At the r2SCAN with half a core hole level, an O atom (neighbours Zn at 1.93 Å (which has 4 O), Zn at 2.04 Å (5 O), In at 2.12 Å (5 O)) in non-crystalline InGaZnO₄ (defect-free, quenched sample 3, 1 eV broadening, energy scale calibrated to ZnO's measured peak) (remark: not checked against measurements; a learned potential made the glass) shows a peak cross-section of the O K-edge absorption (1st of 3 peaks) of 0.96 Mb, a peak cross-section of the O K-edge absorption (2nd of 3 peaks) of 0.87 Mb and a peak cross-section of the O K-edge absorption (3rd of 3 peaks) of 0.86 Mb.